Computed values

Within PBEsol + Boltzmann transport, LiRhIn2 (space group Fm-3m) (remark: the same calculation in r2SCAN missed its lab check) is found to have a λ_mfp at 295 K, from ρλ/ρ_e-ph of 11.3 nm and a current-weighted average mean free path of electrons at 295 K of 11.8 nm. Within PBE0-D3(BJ)/SMD//B3LYP-D4 with no outer waters, the aqueous conversion of [Ga(S2O3)(H2O)5]⁺ (octahedral, singlet, ligand bound by 1 S) to [Ga(S2O3)(H2O)4]⁺ (octahedral, singlet, ligand bound by 1 S and 1 sulfuryl O) (balanced by liquid water; ligand, in any protonation state: thiosulfate) (remark: not checked against measurements) is found to have a standard Gibbs energy change (ΔG°, 25 °C) of 9.6 kJ/mol. Within r2SCAN, an H atom (neighbours Zn at 1.59 Å (which has 3 O), Zn at 1.68 Å (3 O); nearest O at 2.51 and 2.57 Å) at an O vacancy holding one H (charge 0; as H on metal; the missing O was bonded to 2 In and 2 Zn; nearest metals Zn at 1.7 Å, Zn at 1.7 Å, In at 2.7 Å, Ga at 3.0 Å and In at 3.2 Å) in amorphous InGaZnO4 (cooled at 270 K/ps) (remark: a learned potential made the glass; the structure isn't a minimum in HSE06; it may ionize in a larger cell; this form is never the stable one in HSE06) is found to have a s-orbital spin population in the atom's PAW sphere of 0.003 electrons. Within r2SCAN-D4/SMD//B3LYP-D4 with 12 explicit outer waters, the aqueous complexation of [Pt(H2O)4]²⁺ by C2H7NO yielding [Pt(C2H7NO)(H2O)2]²⁺ + 2 H2O (ligand, in any protonation state: ethanolamine) (remark: the same calculation in ωB97M-V/SMD missed its lab check; the method's mean absolute error on like measurements is 1.9 log units) is found to have a log stability constant (log₁₀ K) at 25 °C of 14.3. Within PBEsol ΔSCF on r2SCAN+rVV10 geometries, an O atom (bonded to C and Hf; accepting an H bond from O; one of 4 alike) of intact adsorbed Hf(OMe)4 on Si(100)-(2×1), with one OH and one H on each dimer, and every OH on the same side of the row (coverage 0.85 per nm²) (remark: its lab check passed, but had no case like this) is found to have an O 1s core-level binding energy (CLBE, from the surface's pre-adsorption vacuum level, aligned to one measured peak) of 536.05 eV. Within r2SCAN, polar orthorhombic (Pca21) ZrO2 with Mg on 3.12% of the cation sites and compensating vacancies on 1.56% of the O sites ((111) film at +3% biaxial strain, one quasi-random Zr31MgO63 cell, single domain, axis 1 the long one and 3 along the polarization as counted from fluorite) (remark: not checked against measurements; the polar phase is strongly distorted) is found to have a stiffness tensor element c44 of 59 GPa, a stiffness tensor element c55 of 12 GPa and a stiffness tensor element c66 of 63 GPa. substitutional tungsten on the indium site with additional hydrogen in the vicinity of the amorphous Al2O3/bixbyite In2O3(001) interface (located in bixbyite-type In2O3 at a distance of 6.6 Å from interface 1) was studied in HSE06 (remark: one site in one model; the passivant doesn't stay bonded at the defect; not checked against measurements), where its binding energy (positive if bound) relative to interstitial H 7.3 Å into the bixbyite In2O3 (Fermi level at the CBM of bixbyite In2O3) equals -0.19 eV. Si–O bond cleavage in Si(OH)F2-OSiH3 (a cluster model of SiO2) by H2F3⁻ in aqueous solution (3 additional explicit water molecules, 1 M etchant, associative mechanism) was studied in ωB97M-V/SMD//B3LYP-D4 (remark: this method missed its lab check), where its gas-phase electronic energy term in the Gibbs free energy barrier ΔG‡ at 25 °C equals 0.7 kJ/mol, its ΔΔG‡_solv (continuum model, 25 °C) equals 34.9 kJ/mol, its ZPE correction to the activation free energy at 25 °C equals -3.9 kJ/mol, its finite-temperature enthalpy correction to the Gibbs free energy barrier (without ZPVE) at 25 °C equals 1.1 kJ/mol and its ΔG‡ − ΔH‡ at 25 °C (entropic term, −TΔS‡) equals -5.5 kJ/mol. a bilayer of WSSe (Se-W-S from the bottom) on WSSe (S-W-Se from the bottom) in AbA BaB stacking (sites lettered from the bottom, anions in capitals) was studied in HSE06 on r2SCAN+rVV10 geometries (remark: not checked against measurements), where its Γ-point valence band edge referenced to the upper vacuum level equals -6.046 eV, its contribution of layer 1 from the bottom to the valence band maximum equals 50 %, its contribution of layer 2 from the bottom to the valence band maximum equals 50 %, its CBM energy at 0.55 of the distance from Γ to K, referenced to the top-surface vacuum level equals -4.068 eV, its layer-resolved CBM weight (layer 1, numbered bottom to top) equals 50 % and its layer-resolved CBM weight (layer 2, numbered bottom to top) equals 50 %. Within scalar-relativistic Hartree-Fock, the Be + I system (two neutral atoms in free space) (b = 0 trajectory on the lowest electronic state found, as a function of relative translational energy) (remark: not checked against measurements) is found to have an apsis of the collision at 1 eV of 1.675 Å, an apsis of the collision at 3 eV of 1.584 Å, an apsis of the collision at 10 eV of 1.397 Å, an apsis of the collision at 30 eV of 1.148 Å, an apsis of the collision at 100 eV of 0.836 Å and an apsis of the collision at 300 eV of 0.598 Å. the Rb + Tc system (two neutral atoms in free space) (lowest state found, E(AB) − E(A) − E(B)) was studied in scalar-relativistic PBE0 (remark: not checked against measurements), where its energy relative to the separated atoms at R = 1.4 Å equals 34.66 eV, its energy relative to the separated atoms at R = 1.5 Å equals 22.69 eV, its energy relative to the separated atoms at R = 1.6 Å equals 14.62 eV, its energy relative to the separated atoms at R = 1.8 Å equals 5.888 eV, its energy relative to the separated atoms at R = 2 Å equals 2.461 eV and its energy relative to the separated atoms at R = 2.2 Å equals 1.147 eV. An O atom (bonded to 4 In at 2.13 to 2.31 Å) in amorphous In-Ga-O with In:Ga = 2:1 (sample 1, generated by quenching, no defect introduced) was studied in LAK on r2SCAN geometries (remark: such values missed their lab check; a learned potential made the glass), where its nuclear quadrupole coupling constant C_Q of ¹⁷O equals -2.62 MHz. a single Fe atom on unsupported graphene with a 5-7-7-5 Stone-Wales defect was studied in r2SCAN+rVV10 (remark: this method missed its lab check), where its binding strength at the deepest site, measured from the isolated atom (positive if bound) equals 1.42 eV, its saddle-point energy for permeation relative to the free atom equals 1.59 eV, its most favorable site energy measured from bulk iron equals 3.46 eV, its ΔE_TS for passing through the sheet (ref. bulk Fe) equals 6.48 eV, its most favorable site energy, adatom on the perfect sheet as reference equals -0.76 eV and its energy relative to an adatom on the pristine sheet at the transition state for passing through equals 2.25 eV. MoCl5 on H-precovered Mo(321) (10.8 H/nm²) (periodic surface cell of 1.11 square nanometres) was studied in rev-vdW-DF2 (remark: the layer rearranges into a higher form than its reference, and a lower one may exist; it may split as it lands), where its shortest adsorbate-surface Mo-Mo bond length equals 2.52 Å, its shortest adsorbate-to-substrate Cl–Mo bond distance equals 2.44 Å and its longest intra-adsorbate Mo-Cl bond length equals 2.69 Å. Within r2SCAN-D4/SMD//B3LYP-D4, the aqueous cleavage of the Si-F bond of Si(SiH3)3-F (a cluster model of silicon after a halogen's etch) by OH⁻ (3 further explicit waters, etchant at 1 mol/L, associative path) (remark: this method missed its lab check) is found to have a free energy of the pre-reaction complex with respect to the isolated reactants at 25 °C of 21.9 kJ/mol, a free energy ΔG of the reaction intermediate referenced to infinitely separated reactants (adduct, 25 °C) of -9.3 kJ/mol, a relative free energy of TS2 at 25 °C (Si-F cleavage, separated reactants taken as zero) of -2.7 kJ/mol and a relative free energy of the product complex (PC) at 25 °C, with the sum of the isolated reactants set to zero of -36.5 kJ/mol. Within ωB97X-D3(BJ), gaseous Ti(iPr)Cl3⁻ (doublet, anion of: trichloro(isopropyl)titanium) is found to have a Hirshfeld atomic charge of Ti of 0.29 e, a net Hirshfeld charge on the isopropyl fragment of -0.30 e, a least positive Hirshfeld partial charge among the chlorine atoms of -0.34 e, a most positive stockholder (Hirshfeld) charge of any Cl atom of -0.31 e, a Hirshfeld spin population on the Ti atom of 0.91 and a Hirshfeld spin population on the isopropyl ligand of 0.01. Within PBEsol ΔSCF on r2SCAN+rVV10 geometries, a surface Co atom (bonded to 9 Co, and to O of the adsorbate; level with the adsorbate-free surface's top heavy atom; one of 3 alike) beside the adsorbed product of the step MoOCl4 → MoOCl3* + Cl* on clean Co(0001) (adsorption density 1.19 nm⁻²) (remark: its lab check passed, but had no case like this; the product may have lower forms; about the mean of a spin-split line) is found to have a ΔBE(Co 2p3/2) vs. the substrate peak of -0.11 eV. Within ωB97M-V//r2SCAN+rVV10, acetone adsorbed on hydroxylated anatase TiO2(001), with 4.7 terminal OH per nm² (coverage 0.78 per nm², reacted: C3H7O2 (with OH from the surface, on Ti)) (remark: not checked against measurements; the real surface's reconstruction is left out; other products may be lower) is found to have a reactive adsorption energy from the gas (negative if exothermic) of -0.88 eV. a slab model of the orthorhombic Pca21 HfO2 (111) surface (free-standing, 3 cation layers) (polar along c, 1×2 lateral cell, O²⁻ excess on the positive face and equal deficit on the negative face, each 1 per 90 Å²) was studied in HSE06 on r2SCAN+rVV10 geometries (remark: this method missed its lab check; the k-mesh can miss a band edge), where its bulk-based ionization potential (IP) of the positive polar face equals 8.21 eV and its E_vac − E_VBM(bulk) at the negative polar surface equals 7.98 eV. the aqueous cleavage of the Si-N bond of Si(NHSiH3)3-NH2 (a cluster model of silicon nitride) by water (helped by NH4⁺) (3 additional explicit water molecules, 1 M etchant, associative mechanism) was studied in r2SCAN-D4/SMD//B3LYP-D4 (remark: this method missed its lab check; the vibrations don't confirm a saddle), where its first transition-state free energy with respect to infinitely separated reactants (silicon–oxygen bond formation and hydrogen transfer, 25 °C) equals 54.7 kJ/mol. Within optB88-vdW//rev-vdW-DF2, the reaction Ru(Cp)* → Ru(cyclo[CCHCHCHCH])* + H* on Ru(0001) precovered with 3.9 O per nm² (1.02 nm² cell) (remark: the same calculation in rev-vdW-DF2 missed its lab check on clean surfaces' barriers) is found to have a barrier height from the adsorbed reactant to the transition state of 1.08 eV, an E_a,rev (from separately adsorbed products) of 0.35 eV and a change in transition-state energy from the clean surface, with both energies relative to the gas of 0.54 eV. the reaction CoF2(g) → CoF(g) + F(g) was studied in PBE0-D3(BJ)//ωB97X-D3(BJ) (remark: not checked against measurements; a ground state's spin is unsure), where its D_0 equals 5.29 eV. An O atom (bonded to 4 Zn at 1.91 to 2.34 Å) in amorphous In-Zn-O with In:Zn = 1:5 (sample 2, generated by quenching, no defect introduced) was studied in LAK on r2SCAN geometries (remark: such values missed their lab check; a learned potential made the glass), where its nuclear quadrupole coupling constant C_Q of ¹⁷O equals 2.76 MHz. the aqueous equilibrium [Bi(H2O)8]³⁺ ⇌ [Bi(OH)(H2O)5]²⁺ + 2 H2O + H⁺ was studied in ωB97M-V/SMD//B3LYP-D4 with 12 explicit outer waters plus a DLPNO-CCSD(T) correction found without them (remark: the same calculation in ωB97M-V/SMD missed its lab check; the method's mean absolute error on like measurements is 1.9 log units), where its acid dissociation constant (pKa) at 25 °C equals 0.9. Within RPBE, N-site Si in rock-salt ZrN (space group #225) (remark: not checked against measurements) is found to have a triply degenerate eigenvalue of the elastic dipole tensor (> 0 for dilatation of the crystal) of 21.7 eV. Within r2SCAN+rVV10, a top Ga atom (originally bonded to 3 F and 2 O) carrying 1 CH3 (the surface has 1 F fewer) on fluorinated β-Ga2O3(010), θ(F) = 11.6 nm⁻² (in-plane supercell area: 1.37 nm2) (remark: the surface is metastable, as it has a lower form) is found to have a Bader partial charge on the gallium atom of 1.69 e, a total Bader charge of the ligands of -0.22 e, a displacement of the Ga atom away from the surface of 0.12 Å, a shortest bond distance from the Ga atom to the surface of 1.86 Å and a number of remaining Ga–surface bonds of 3. Within B3LYP-D4/C-PCM with no outer waters, the C7H4O3 dianion in water (singlet; ligand, in any protonation state: salicylate) is found to have a largest harmonic wavenumber of 3185 cm^-1. Within transition-state theory on ωB97M(2)//PBE0-D3(BJ), the gas-phase reaction Pd(iPr-amd)2 + H2O → Pd(OH)(iPr-amd) + HiPr-amd (iPr-amd: N,N'-diisopropylacetamidinato) (remark: not checked against measurements; the saddle lies below the separated products; the barrier from the reactants' complex may be much higher) is found to have a log10 of the effective first-order rate constant in s⁻¹ for 100 Pa of coreactant at 200 °C of -2.6, a log10 of the effective first-order rate constant in s⁻¹ for 100 Pa of coreactant at 300 °C of -1.1 and a log10 of the effective first-order rate constant in s⁻¹ for 100 Pa of coreactant at 400 °C of -0.6. Within ωB97M-V//ωB97X-D3(BJ), GeH(SiH3)(g) dissociating to GeH(g) and SiH3(g) (remark: not checked against measurements) is found to have a D_0 of 2.43 eV. Within r2SCAN+rVV10, the etch step (*N)SiF3 + H2O(g) → *NH + SiF3(OH)(g) (H2O breaking the last Si-N back bond; once the site has reacted with 2 HF) on amorphous Si3N4 with 4.3 F and 4.3 NH per nm² (at the Si that starts bonded to F at 1.57, F at 1.57, F at 1.58 and N at 1.68 Å, whose 1.68 Å bond breaks, 1.16 nm² cell) (remark: its edge-sharing tetrahedra may be unusually reactive; one patch of a glass that a learned potential made; one site of one small amorphous model; the reference surface relaxed to a lower form; the surface is metastable, as it has a lower form) is found to have a r(N–H) (newly formed bond, product) of 1.01 Å. O-site N in ZrO2 (space group #137) was studied in G₀W₀@r2SCAN + r2SCAN relaxation energies (remark: the host's gap may be too narrow; not converged with the cell's size; not checked against measurements), where its (2+/+) double donor level above the valence band equals 2.21 eV and its (+/-) transition level above the valence band equals 2.42 eV. An added F atom (bonded to 2 Hf at 2.20 to 2.32 Å and 1 Ti at 2.21 Å; 2.0 Å into the monoclinic HfO2(010) from the electrode's outer plane) at F on O's site (2.0 Å into the monoclinic HfO2(010) from the electrode's outer plane) in a stack of TiN(001)/m-HfO2(010)/TiN(001) stack with 3.7 extra O atoms per nm² was studied in r2SCAN (remark: one small model of the interface), where its fluorine net charge from Bader partitioning of the ground-state density equals -0.83 e and its number of electrons gained by the core-ionized atom in bands within ~1 eV of E_F equals 0.00.